Computed values

| formula | system | method | remark | doublet–quartet electronic energy gap (ED − EQ) [eV] |
|---|---|---|---|---|
| gaseous CoCp(PF3)⁺ | quartet, cation of: (cyclopentadienyl)(trifluorophosphine)cobalt | ωB97M-V//ωB97X-D3(BJ) | the doublet is spin-contaminated, so the true gap may differ much; a ground state's spin is unsure | 0.19 |
| gaseous Co(EtCp)(OH) | name: (ethylcyclopentadienyl)(hydroxo)cobalt | B2GP-PLYP-D3(BJ)//ωB97X-D3(BJ) | the doublet is spin-contaminated, so the true gap may differ much | 0.78 |